DFT results

trigonal CaMgCdN2 in P3m1, #156; r2SCAN, averaged at 300 K; average effective mass of holes 1.42 m0
tetragonal CsCd2AsI2 in P-4m2, #115; r2SCAN+rVV10, averaged at 300 K; average effective mass of holes 0.61 m0